DFT-PBEsol predicts that YAlN₂ (P3m1) ((0001) biaxial strain, ε = -0.8%) has an average electron effective mass of 0.31 m₀.
PBEsol+D3(BJ) gives SrGa₂As₂ (P2₁/c) an average electron effective mass of 0.31 m₀.